DFT results

rev-vdW-DF2 run on layer of N adatoms on Si/Ti-terminated TiSi(210), axes b < c < a, 5.1 N atoms/nm² (remark: this method missed its lab check on pure metals) finished: mean adsorption energy per N atom (N taken from gaseous NH3 minus 3/2 H2, negative if exothermic) = -0.33 eV